Simulation summary

RPBE//rev-vdW-DF2 predicts that the reaction Mo(CH2CHCH2)Cp(CO)2(g) + 6 O3(g) → Mo(s) + 10 CO2(g) + 5 H2(g) (remark: this method missed its lab check, putting depositions too far uphill) has a ΔEel for the reaction of -44.90 eV, a reaction free energy ΔG(T = 200 °C, pi = 1 bar for each gas) of -50.17 eV, a reaction free energy ΔG(T = 300 °C, pi = 1 bar for each gas) of -51.15 eV and a reaction free energy ΔG(T = 400 °C, pi = 1 bar for each gas) of -52.13 eV.
rev-vdW-DF2 predicts that the reaction Ir(Me-amd)(CO)2(g) → Ir(s) + CH3CHNCH3(g) + HCN(g) + 2 CO(g) + 1/2 H2(g) (Me-amd: N,N'-dimethylacetamidinate) (remark: this method missed its lab check, putting depositions too far uphill) has a ΔEel for the reaction of 3.08 eV, a reaction free energy ΔG(T = 200 °C, pi = 1 bar for each gas) of 0.36 eV, a reaction free energy ΔG(T = 300 °C, pi = 1 bar for each gas) of -0.13 eV and a reaction free energy ΔG(T = 400 °C, pi = 1 bar for each gas) of -0.62 eV.